orthorhombic Ba-Ag compound BaAg2 (space group Cmmm), substitutional In on the Ag site, 1 in 16 / PBEsol / density of states within about 0.4 eV of the Fermi level: 0.486 states/eV per atom
trigonal zirconium platinum selenide Zr2Pt3Se10 (space group P-3m1), substitutional Cl on the Se site (site 4 of 5), 1 in 30 / HSE06+D3(BJ) / density of states within about 0.4 eV of the Fermi level: 0.142 states/eV per atom
CaGa2Al (space group Pnma) / r2SCAN / density of states within about 0.4 eV of the Fermi level: 0.269 states/eV per atom
orthorhombic Ti-Pd-Al compound Ti3Pd4Al (space group Pmma) / r2SCAN / density of states within about 0.4 eV of the Fermi level: 0.784 states/eV per atom / spin polarisation near the Fermi level: 23.09 % / largest spin moment on one atom: 0.889 μB
tetragonal Zr-Ir-Cu compound ZrIr2Cu (space group P4/mmm) / PBEsol / density of states within about 0.4 eV of the Fermi level: 0.699 states/eV per atom / shear modulus (Hill average): 110.0 GPa / Young's modulus (Hill average): 286.6 GPa / elastic constant C11: 358.2 GPa / elastic constant C12: 173.0 GPa / elastic constant C13: 193.4 GPa
orthorhombic Ru-Al compound Ru2Al3 (space group Fmmm) / SCAN / density of states within about 0.4 eV of the Fermi level: 0.296 states/eV per atom
tetragonal Ba-Mg-Ag compound Ba2MgAg2 (space group P4/mbm), neutral missing Mg atom, 30-atom cell / HSE06 / density of states within about 0.4 eV of the Fermi level: 0.630 states/eV per atom
orthorhombic Pt3Si / r2SCAN / density of states within about 0.4 eV of the Fermi level: 0.297 states/eV per atom
tetragonal Ba-Mg-Ag compound BaMgAg (space group I4/mmm), neutral missing Ag atom, 30-atom cell / r2SCAN / density of states within about 0.4 eV of the Fermi level: 0.750 states/eV per atom
CaYPt2 (space group P4/mmm) / r2SCAN+SOC / density of states within about 0.4 eV of the Fermi level: 0.420 states/eV per atom
cubic Au-Cu compound Au3Cu (space group Pm-3m), substitutional Hf on the Au site, 16.7% Hf / r2SCAN+D3(BJ)-ATM / density of states within about 0.4 eV of the Fermi level: 0.517 states/eV per atom
trigonal molybdenum mononitride (space group P3m1), substitutional Pb on the Mo site, 1 in 18 / HSE06 / density of states within about 0.4 eV of the Fermi level: 0.401 states/eV per atom
Zr4SnC2Se (space group P-6m2) / BEEF-vdW (remark: doubtful) / density of states within about 0.4 eV of the Fermi level: 0.305 states/eV per atom
tetragonal Rb2WClI4Br (space group I4mm) / PBEsol / density of states within about 0.4 eV of the Fermi level: 0.769 states/eV per atom / highest zone-centre vibration of the computed cell: 310.0 cm⁻¹
orthorhombic Y-Pt-Pd compound Y2PtPd5 (space group Pbam) / HSE06 / density of states within about 0.4 eV of the Fermi level: 0.310 states/eV per atom
monoclinic Sb3Te2Se2 (space group C2/m), substitutional S on the Te site, 25% S / LDA / density of states within about 0.4 eV of the Fermi level: 0.390 states/eV per atom
orthorhombic Ni-Zn-Al compound Ni5ZnAl2 (space group Cmmm) / LDA / density of states within about 0.4 eV of the Fermi level: 0.454 states/eV per atom
Ca2Au8Sn (space group P-1), neutral Ca interstitial, 33-atom cell / PBEsol (remark: doubtful: the cell, or its vacuum, may be too small for this result) / density of states within about 0.4 eV of the Fermi level: 0.311 states/eV per atom
AgCuSnTe3 (space group P21/m), neutral Te-on-Ag antisite, 24-atom cell / HSE06 (remark: doubtful: the cells may differ in a second way, such as a distortion that only some of them made, so their differences needn't come from the stated change) / density of states within about 0.4 eV of the Fermi level: 0.355 states/eV per atom
tetragonal copper titanium antimonide CuTi2Sb3 (space group P-4m2) / vdW-DF2 / density of states within about 0.4 eV of the Fermi level: 0.737 states/eV per atom
trigonal palladium aluminum germanide PdAl6Ge2 (space group P31m), neutral missing Al atom (12-fold site), 27-atom cell / PBEsol / density of states within about 0.4 eV of the Fermi level: 0.284 states/eV per atom
Zr5TaN6 (space group Pm), As substituting for N (next to 1 Ta and 5 Zr), 1 in 12 / r2SCAN / density of states within about 0.4 eV of the Fermi level: 0.324 states/eV per atom
orthorhombic lanthanum copper phosphide La3Cu4P4 (space group Immm), neutral missing Cu atom (4-fold site), 33-atom cell / r2SCAN+D3(BJ)-ATM / density of states within about 0.4 eV of the Fermi level: 0.369 states/eV per atom
orthorhombic indium gold bismuth antimonide In2Au4BiSb (space group Pmm2) / PBEsol / density of states within about 0.4 eV of the Fermi level: 0.377 states/eV per atom / energy of mixing from InAu2Bi and InAu2Sb in the Pmma structure: -2.941 meV/atom
monoclinic GaSi3Sn4Bi4 (space group Cm) / LDA / density of states within about 0.4 eV of the Fermi level: 0.492 states/eV per atom
hexagonal Zr-Pb compound Zr5Pb3 (space group P6_3/mcm), substitutional Hf on the Zr site (8-fold site), 5% Hf / WC / density of states within about 0.4 eV of the Fermi level: 0.725 states/eV per atom
monoclinic W-Ru-Ir compound W2Ru3Ir3 (space group Pm), neutral missing Ir atom (site 2 of 3), 32-atom cell / r2SCAN / density of states within about 0.4 eV of the Fermi level: 0.597 states/eV per atom
Ca5As3 (space group P63/mcm) / TM / density of states within about 0.4 eV of the Fermi level: 0.256 states/eV per atom
tetragonal La-Zr compound LaZr8 (space group I4/mmm) / PBEsol / density of states within about 0.4 eV of the Fermi level: 1.364 states/eV per atom
Zr8C3N5 (space group Cm), neutral Zr vacancy (site 3 of 8), 48-atom cell / r2SCAN / density of states within about 0.4 eV of the Fermi level: 0.211 states/eV per atom
Ta4GaC3 (space group P63/mmc), N substituting for C (site 1 of 2), 16.7% N / optB86b-vdW / density of states within about 0.4 eV of the Fermi level: 0.318 states/eV per atom
orthorhombic hafnium titanium niobium silicide Hf2TiNbSi8 (space group C222) / r2SCAN+SOC / density of states within about 0.4 eV of the Fermi level: 0.253 states/eV per atom